Computed values

Calculations on the (0 0 1) facet of MgCo8CdB8 (space group Pmmn) with RPBE yield a RPBE-calculated oxygen adsorption energy ΔE_O* of 0.63 eV.
Calculations on the (1 0 1) facet of L10 NiPt (slab: large) with RPBE yield a RPBE-calculated oxygen adsorption energy ΔE_O* of 0.87 eV.
Calculations on the (1 0 1) facet of CuAu-I-type MnPd with RPBE yield a RPBE-calculated oxygen adsorption energy ΔE_O* of -0.17 eV, a ΔE_CO* (RPBE) of -0.83 eV and a RPBE-calculated ΔE_ads(O) − ΔE_ads(CO) of 0.66 eV.
With RPBE, we obtain for the (0 0 1) facet of VNi5 (space group P2/m) a RPBE-calculated oxygen adsorption energy ΔE_O* of 0.27 eV, a ΔE_CO* (RPBE) of -1.39 eV and a RPBE-calculated ΔE_ads(O) − ΔE_ads(CO) of 1.67 eV.
With RPBE, we obtain for the (1 1 0) facet of Fe2Ga (space group I4/mmm) (slab: large) a RPBE-calculated oxygen adsorption energy ΔE_O* of -0.03 eV.
Calculations on the (310) surface of Sc3ZrP4 (space group Pm-3m) (slab: large) with RPBE yield a RPBE-calculated oxygen adsorption energy ΔE_O* of -1.11 eV.
Calculations on the (301) surface of Mn4Pt5 (space group I4/mmm) with RPBE (remark: relaxed again to a volume 13% larger than its try's) yield a RPBE-calculated oxygen adsorption energy ΔE_O* of 0.03 eV, a ΔE_CO* (RPBE) of -1.52 eV and a RPBE-calculated ΔE_ads(O) − ΔE_ads(CO) of 1.55 eV.
With RPBE, we obtain for the (0 0 1) facet of LiMgFeCr2VO8 (space group C2/m) a RPBE-calculated oxygen adsorption energy ΔE_O* of 0.52 eV, a ΔE_CO* (RPBE) of -1.45 eV and a RPBE-calculated ΔE_ads(O) − ΔE_ads(CO) of 1.98 eV.
Calculations on the (3 1 -2) facet of Pd6AuAl (space group C2/m) with RPBE yield a RPBE-calculated oxygen adsorption energy ΔE_O* of 0.78 eV, a ΔE_CO* (RPBE) of -1.49 eV and a RPBE-calculated ΔE_ads(O) − ΔE_ads(CO) of 2.28 eV.
With RPBE, we obtain for MgNi8Zn11Ge4 (space group Imm2) (remark: −0.40 eV on another face) a RPBE-calculated oxygen adsorption energy ΔE_O* of 0.21 eV.
Calculations on the (1 1 5) facet of Pd5AgAu3In (space group P4/mmm) with RPBE yield a RPBE-calculated oxygen adsorption energy ΔE_O* of 1.68 eV, a ΔE_OH* (RPBE) of 0.76 eV and a RPBE-calculated ΔE_ads(O) − ΔE_ads(OH) of 0.92 eV.
Calculations on the (0001) facet of Pt2AuSn2Te2 (space group P-3m1) with RPBE yield a RPBE-calculated oxygen adsorption energy ΔE_O* of 2.27 eV, a ΔE_OOH* (RPBE) of 4.59 eV and a RPBE-calculated ΔE_ads(O) − ΔE_ads(OOH) of -2.31 eV.